{"compound": "single Mn adatom at a close-packed step of Au(100)", "method": "r2SCAN+rVV10", "remark": "this method missed its lab check on metal adatoms", "E_ads at the step foot (vs. free atom, negative = bound) [eV]": -3.750}